Computed values

We ran r2SCAN on Ca1 Nb4 O8 in Cm and found that its incompressibility is 177 GPa.